crystal & symmetry & system & theory & remark & result \\
\hline
4H-silicon carbide & - & complex formed by the C self-interstitial and the C self-interstitial, lowest-energy configuration for each charge state & hybrid DFT (HSE06) & not checked against measurements & lowest principal elastic dipole moment at charge +1 and E$_{F}$ = E$_{v}$ (positive sign: defect expands the lattice) 8.9 eV; intermediate principal value of the elastic dipole tensor (positive = expansive) for charge state +1, Fermi level at the VBM 19.3 eV; largest principal elastic dipole component, q = +1, Fermi level referenced to and set at the VBM (positive sign for lattice dilation) 59.8 eV \\
out-diffusion of fluorine at the Al-terminated (001) surface of θ-CuAl$_{2}$ & - & surface coverage of 9.6 F atoms per nm², 7 per supercell, most weakly adsorbed atom going from its most favorable site no deeper than 2.15 Å to its most favorable surface site, the rest left on the surface & BEEF-vdW + harmonic transition-state theory on rescaled rev-vdW-DF2 geometries and vibrations & not checked against measurements; the layer reconstructs the surface, and other reconstructions may be lower; a whole plane shifted sideways, so it may depend on the slab's size; metastable, as a structure with a displaced host atom lies lower; the saddle leads to a state with a displaced host atom & log₁₀ rate constant (s⁻¹) at 200 °C 9.1; log₁₀ rate constant (s⁻¹) at 300 °C 9.8; log₁₀ rate constant (s⁻¹) at 400 °C 10.2 \\
the reaction AlCl3* → AlCl2* + Cl* on Al-terminated RuAl(100) precovered with 2.5 acac per nm² & - & 1.61 nm² cell, acac: acetylacetonate & RPBE//rev-vdW-DF2 & the saddle has no imaginary mode on a rigid slab; any barrier to entering the layer is left out & TS energy vs. gas-phase reactant -0.37 eV \\
tungsten semicarbide (W$_{2}$C) & P$\bar{3}$1m & vacancy-mediated migration of Sn, W-site substitutional–vacancy pair, vacancy also on the W site & DFT (r2SCAN) & - & QTAIM charge of Sn in the ground-state configuration 0.31 e; μ(Sn) in the lowest-energy state 0 Bohr magnetons; relaxation volume Ω$_{rel}$ of the lowest-energy state 1.1 Å^3; closest Sn-C contact in the lowest-energy structure 2.59 Å; closest Sn-W contact in the lowest-energy structure 2.72 Å \\
hafnium dioxide (HfO$_{2}$) & Pca2$_{1}$ & complex formed by Y on the Hf site and C on the O site, charge 0, spin 1/2, on the O site with 4 Hf at a mean 2.18 Å, about C1 symmetry, nucleus: O with 2 Hf at 1.99 to 2.11 Å and 1 Y at 2.26 Å, 2.62 Å from the atom with the most spin & r²SCAN on HSE06 geometries & the electron may be partly the host's own & electric quadrupole interaction constant eQV_zz/h of O-17 1.12 MHz; integrated spin magnetization in the atom's Voronoi volume 0.038 electrons \\
ruthenium metal (Ru) & P6$_{3}$/mmc & cleavage along a (0001) plane doped with Au at Ru sites, 1 Au per 4 primitive in-plane unit cells (planar density 3.95 × 10¹⁴ cm⁻²), electrically neutral cell, fracture plane between layers initially 2.13 Å apart & RPBE on rescaled r²SCAN geometries & not checked against measurements & change in rigid work of separation per Au atom relative to the pure crystal -1.53 eV; σ$_{max}$ of the rigid traction–separation curve (estimated at the r²SCAN peak position) 29.7 GPa; relative shift of the maximum traction from the pure-crystal value, estimated at the opening of maximum traction in r2SCAN -14.9 % \\
bare TiN(100) & - & surface Ti atom (bonded to 5 N, and to Cl of the adsorbate; 0.1 Å below the adsorbate-free surface's top heavy atom; one of 2 alike) beside intact adsorbed SiMe2Cl2, coverage 0.86 per nm² & r²SCAN ΔSCF on r²SCAN+rVV10 geometries & its lab check passed, but had no case like this; partly dissociated, with a bond stretched by over 18%; at best metastable, as a reacted form is lower & ΔE$_{B}$(Ti 2p3/2) relative to the substrate line 0.08 eV; Ti 2p3/2 XPS shift due to initial-state effects, measured from the substrate's own peak 0.18 eV; final-state contribution to the Ti 2p3/2 core-level shift relative to the substrate peak -0.10 eV \\
amorphous SiO2 with 4.1 F per nm² & - & etch step (*O)3SiF + HF(g) + NH3(g) → (*O)2SiF2 + *OH + NH3(g) (HF breaking the Si-O back bond, with NH3 as the proton's relay), at the Si that starts bonded to F at 1.56, O at 1.61, O at 1.62 and O at 1.64 Å, whose 1.64 Å bond breaks, 1.45 nm² cell & r²SCAN+rVV10 & one edge is a state of the slab's back; one patch of a glass that a learned potential made; one site of one small amorphous model; the surface is metastable, as it has a lower form & theoretical initial thin-slab band gap including surface states 6.49 eV; theoretical HOMO–LUMO gap of the thin slab after the step (including surface states, any gaseous product removed) 6.52 eV \\
hydroxylated α-Al2O3(0001), with 15.3 bridging OH per nm² & - & band of the bend of OH bonded to two Al (the highest in wavenumber of 3 such; one mode per cell) at the reacting site before the step O-H* + SiPh(OMe)3 → O-SiPh(OMe)2* + MeOH, 1.4 nm² cell & r²SCAN+rVV10 & such values missed their lab check in r2SCAN+rVV10 & harmonic frequency 931 cm-1; harmonic frequency ω of the deuterated analog (D for H) 706 cm-1 \\
amorphous InGaZnO_x (In/Ga/Zn molar ratio 2/1/3) & - & O atom (bonded to 2 In and 1 Zn; 2.91 Å from the defect) at interstitial H (charge -1; as H on metal; nearest metals Ga at 1.6 Å, In at 1.9 Å, Zn at 2.7 Å, Zn at 3.0 Å and Ga at 3.2 Å) & LAK on r²SCAN geometries & such values missed their lab check; a learned potential made the glass; usually not the lowest form at this charge & C_Q (e²qQ/h) of ¹⁷O 4.38 MHz \\
Cl/Mo(110) at a coverage of 7.2 atoms/nm² & - & recoil ejection of MoCl from the surface, MoCl with its shared ligands kicked outward normal to the surface, its Mo bonded to 10 surface Mo and 1 surface Cl atoms, its Cl atoms making 2 bonds to surface Mo, Mo 1.90 Å under the uppermost atom, 0.84 nm², 0 K & DFT (r2SCAN) & this method missed its lab check on differences between elements' cohesive energies & unrelaxed removal energy of neutral MoCl (all atoms fixed) 8.16 eV \\
C-type yttrium(III) oxide & - & complex formed by an Y vacancy and Hf on the Y site, in the most stable geometry along its diffusion pathway & DFT-PBEsol & a rival form or path lies close; not checked against measurements & lowest principal elastic dipole moment at charge -2 and E$_{F}$ = E$_{v}$ (positive sign: defect expands the lattice) -3.1 eV; intermediate principal value of the elastic dipole tensor (positive = expansive) for charge state -2, Fermi level at the VBM 0.8 eV; largest principal elastic dipole component, q = -2, Fermi level referenced to and set at the VBM (positive sign for lattice dilation) 8.7 eV \\
amorphous In-Ga oxide (In:Ga = 1:2) & - & O atom (neighbours Ga at 1.88 Å (which has 5 O), In at 2.16 Å (5 O), In at 2.20 Å (5 O), Ga at 2.20 Å (5 O); 1.39 Å from the defect) at an O vacancy (charge 0; the missing O was bonded to 2 In and 2 Ga; nearest metals In at 1.8 Å, Ga at 2.1 Å, Ga at 2.1 Å, In at 2.6 Å and Ga at 3.3 Å), 1 eV broadening, energy scale calibrated to ZnO's measured peak & LAK with a full core hole on r²SCAN geometries & not checked against measurements; a learned potential made the glass & peak absorption cross section at the oxygen K edge (1st peak out of 3) 1.16 Mb; O K-edge absorption cross section at the 2nd of 3 peaks 1.08 Mb; peak absorption cross section σ$_{peak}$ at the oxygen K edge (3rd peak out of 3) 0.58 Mb \\
(001)-oriented polar orthorhombic Hf$_{0.5}$Zr$_{0.5}$O$_{2}$ (space group Pca2_1) between short-circuited tantalum-terminated TaN(111) electrodes & - & 8 cation planes thick, ordered alloy, rock-salt TaN strained to fit the film, abrupt single-domain model, polarization counted from cubic fluorite, with 1/2 O removed and 1/2 F added for each outermost cation at its top interface, polarized away from the top interface, at the interface that the polarization points away from & r²SCAN+rVV10 & not checked against measurements & Hf(film)–Ta(electrode) contacts per unit interface area 13.9 per nm²; minimum Hf(film)–Ta(electrode) interatomic distance d$_{min}$ 2.99 Å; mean interfacial bond length between film Hf and electrode Ta 3.55 Å; Zr(film)–Ta(electrode) contacts per unit interface area 11.4 per nm²; minimum Zr(film)–Ta(electrode) interatomic distance d$_{min}$ 3.10 Å; mean interfacial bond length between film Zr and electrode Ta 3.44 Å \\
am-Ga$_{2}$O$_{3}$ & - & O atom (bonded to 3 Ga; 2.94 Å from the defect) at interstitial H (charge -1; as a hydroxyl; nearest metals Ga at 2.5 Å, Ga at 2.5 Å, Ga at 2.7 Å, Ga at 2.9 Å and Ga at 3.1 Å) & LAK on r²SCAN geometries & such values missed their lab check; a learned potential made the glass; metals trap two of the electrons & C_Q (e²qQ/h) of ¹⁷O 5.98 MHz \\
amorphous Ga-Zn mixed oxide with a molar Ga-to-Zn ratio of 1:2 & - & O atom (bonded to 4 Zn; 3.72 Å from the defect) at an O vacancy (charge 0; the missing O was bonded to 1 Ga and 3 Zn; nearest metals Zn at 1.4 Å, Ga at 1.7 Å, Zn at 1.9 Å, Zn at 2.4 Å and Zn at 3.4 Å) & DFT (r2SCAN) & such values missed their lab check; a learned potential made the glass & C_Q (e²qQ/h) of ¹⁷O 2.20 MHz; quadrupolar asymmetry parameter η$_{Q}$ 0.56 \\
an N dangling bond (backed by two Si) near the interface of Si3N4 on the polar faces of GaN & - & 3.3 Å into the amorphous Si3N4 from interface 1, the Ga face, (0001), of GaN against Si3N4, total charge 0, reaction: N• + H2 → N-H + H & r²SCAN+rVV10 & one path at one site in one model; not checked against measurements & energy barrier from the initial state to the transition state 0.19 eV; activation energy of the reverse reaction 0.70 eV; reaction energy -0.51 eV \\
dimolybdenum nitride (Mo$_{2}$N) & I4$_{1}$/amd & interstitial Re (Re$_{i}$) diffusion & DFT (r2SCAN) & - & net Bader charge of the Re atom in the transition state -0.01 e; Re magnetic moment at the saddle point 0 Bohr magnetons; relaxation volume ΔV$_{rel}$ at the transition state 22.8 Å^3; nearest rhenium-nitrogen distance at the transition state 2.10 Å; nearest rhenium-molybdenum distance at the transition state 2.28 Å \\
IrO2 & P42/mnm & Pd on O's site & DFT (r2SCAN) & - & Bader charge on Pd 0.27 e; Pd magnetic moment 0 Bohr magnetons; relaxation volume ΔV$_{rel}$ 10.9 Å^3; shortest Pd-Ir interatomic distance 2.28 Å; shortest Pd-O interatomic distance 2.30 Å \\
HCO adsorbed on the Ir(211) surface with 1.6 preadsorbed Cp ligands per nm² & - & slab area 1.82 × 10⁻¹⁴ cm² per cell & RPBE//rev-vdW-DF2 & the same calculation in rev-vdW-DF2 missed its lab check on clean surfaces & ΔE$_{f}$ (vs. CH$_{4}$(g), H$_{2}$O(g), H$_{2}$(g)) 1.23 eV \\
clean AlAs(110) surface & - & neutral Bi atom on As's site, slab model with a 1.36 nm² lateral cell & RPBE//r²SCAN+rVV10 & r2SCAN+rVV10 missed its lab check & surface segregation energy from the 6th atomic layer, negative if favorable -0.92 eV; segregation energy from the 6th to the 2nd atomic layer, negative if favorable -0.14 eV; segregation energy from the sixth atomic layer to the third atomic layer, negative if favourable -0.15 eV; segregation energy from layer 6 to layer 4, negative if favorable -0.02 eV \\
bare tetragonal SrTiO3(001), SrO-ended & - & ordered monolayer of the amine C12H27N (R-NH2 → RNH2*, R = dodecyl), 4.95 molecules per nm², 3 per cell & optB88-vdW on rev-vdW-DF2 geometries & this kind of calculation missed its lab check; such changes were mostly too negative & ΔWF upon coating (vacuum-level offset, band bending not included) -0.42 eV \\
the aqueous cleavage of the Si-C bond of SiF3-CH=CH2 (a cluster model of a low-k film, as made or after a plasma) by water & - & 3 further explicit waters, in pure water, associative path & ωB97M-V/C-PCM//B3LYP-D4 & this method missed its lab check; the change with temperature is unreliable & log10 of the reaction rate per bond in 1/s from the Eyring equation for pure water at 80 °C -6.9; log10 of the reaction rate per bond in 1/s from the Eyring equation for pure water at 160 °C -4.8 \\
amorphous InGaZnO_x (In/Ga/Zn molar ratio 2/3/1) & - & O atom (bonded to 2 In, 1 Ga and 1 Zn at 1.93 to 2.40 Å), quenched, defect-free, sample ID 7 & r²SCAN with semicore states & such values missed their lab check; a learned potential made the glass & C_Q (e²qQ/h) of ¹⁷O -2.26 MHz \\
amorphous InGaZnO_x (In/Ga/Zn molar ratio 1/1/4) & - & Zn atom (with a share of the trapped electrons; neighbours O at 2.00, 2.07, 2.14 and 2.25 Å; nearest metal In at 2.65 Å; 2.74 Å from the defect) at interstitial H (charge -1; as a hydroxyl; nearest metals Ga at 2.4 Å, Ga at 2.6 Å, Ga at 2.6 Å, Zn at 2.7 Å and Zn at 2.8 Å) & DFT (r2SCAN) & a learned potential made the glass; it may ionize in a larger cell; metals trap two of the electrons, and in HSE06 such forms are almost never as stable as charge +1; includes a lasting rearrangement of the glass & change in s-orbital occupation in the atomic sphere relative to the same atom in the defect-free structure 0.07 \\
rutile GeO2 & P42/mnm & Os on Ge's site, net spin 0 μB at charge +2 and 1 μB at charge +1 & DFT (r2SCAN) & such energies were too low in their lab check & vertical PL energy, conduction band electron captured by the defect at q = +2 1.60 eV; Franck-Condon photoionization energy for hole release from charge +2 0.90 eV \\
acid hydrolysis of the Si–Si bond in the silicon cluster model SiH$_{2}$(OH)-SiH$_{3}$ by H$_{3}$O⁺ in aqueous solution & - & adduct-free direct pathway, 1 M etchant, 3 added explicit waters & ωB97M-V/SMD//B3LYP-D4 & this method missed its lab check; probably too high, as the hydronium must stay beside the bond & effective activation Gibbs energy at 25 °C (maximum rise above the lowest preceding minimum, reactants included) 151.2 kJ/mol; per-bond log10 TST rate (rate in s⁻¹) for 1 M etchant at T = 25 °C -13.7; log_10 of the per-bond second-order Eyring rate constant (M⁻¹ s⁻¹) at 25 °C in the dilute limit -13.7 \\
single copper adatom on Al(111) whose surface layer is a quarter Si & - & - & transition-state theory on RPBE with r²SCAN+rVV10's prefactor & not checked against measurements; the adatom is metastable, as it's lower once it enters or rearranges the surface; it's partly embedded in the top layer; the added element's arrangement is assumed; the prefactor is assumed, and may be tenfold off; only a scale, as the barrier is under 3 kT & atomic exchange rate per path, adatom with surface atom, at 100 °C 2.8e+11 s⁻¹; atomic exchange rate per path, adatom with surface atom, at 250 °C 6.1e+11 s⁻¹; atomic exchange rate per path, adatom with surface atom, at 400 °C 9.5e+11 s⁻¹ \\
free-standing (001) slab of polar orthorhombic (Pca21) ZrO$_{2}$ with 6 cation layers & - & c as the polar axis, (1×2) cell, adsorbates: 2 OH⁻ (positive face) and 2 H⁺ (negative face), defects per 53 Å² cell: 1 Zn_Zr and 1 V_O, dopant site: outermost cation layer at the negative polar face & one-shot HSE06 on r²SCAN+rVV10 orbitals and geometries & the same calculation in r2SCAN+rVV10 missed its lab check; the doped film is only metastable with the dopants in the middle; includes a rearrangement of a face with the dopants in the middle & segregation energy relative to the film midplane, with E$_{seg}$ < 0 meaning segregation is favourable -0.720 eV per Zn \\
surface reaction CH$_{3}$N(C)CH$_{2}$CH(CH$_{3}$)O(ads) + O(ads) → CH$_{3}$N(C)CH$_{2}$C(CH$_{3}$)O(ads) + OH(ads) on Ni(111) & - & - & RPBE//rev-vdW-DF2 & not checked against measurements & reaction energy at infinite separation of the adsorbed species 0.71 eV \\
MFM capacitor at 0 V (ferroelectric: tetragonal P4mm BaTiO$_{3}$ (001), both electrodes: Rh (001)) & - & 17 cation planes thick, BaO-terminated, fcc Rh electrodes strained to the film, abrupt single-domain model & self-consistent HSE06 on r²SCAN+rVV10 geometries & the same calculation in HSE06 missed its lab check; a hybrid is unreliable in the metal & n-type SBH (polarization away from the interface) 0.91 eV; electron Schottky barrier height with polarization pointing toward the interface 1.30 eV; p-type Schottky barrier with polarisation pointing away from the interface 2.43 eV; depth of the valence-band maximum below the electrode Fermi level (P toward the interface) 2.04 eV \\
strained SiO$_{2}$ cluster model Si(OH)$_{2}$O(SiH$_{2}$O) (ring), Si-O bond of Si(OH)$_{2}$-O, aqueous cleavage by HF with H$_{3}$PO$_{4}$ & - & associative reaction path, 1 M etchant as a preformed complex, 3 added explicit waters & PBE0-D3(BJ)/SMD//B3LYP-D4 & this method missed its lab check & reactant-complex free energy at 25 °C, referenced to the free reactants 7.6 kJ/mol; Gibbs free energy difference ΔG at 25 °C of transition state 1 (Si-F formation accompanied by H transfer) with respect to the sum of the isolated reactants 21.3 kJ/mol; Gibbs free energy of the intermediate (adduct) relative to the separated reactants at 25 °C -22.6 kJ/mol; Gibbs energy ΔG of the post-reactive complex relative to the reactants at infinite separation (25 °C) -99.0 kJ/mol \\